Computed values

Crystal & Symmetry & Functional & Magnetic moment [μB per atom] \\
\hline
monoclinic Cl5 Pb1 Y1 & C2 & r²SCAN+rVV10 & 0.0 \\